DFT results

| Crystal | Case | Functional | Calculated band gap [eV] |
|---|---|---|---|
| MnPt2Al | (110) film, about 12 Å thick, with In for the outermost Al | BEEF-vdW | 0.0 |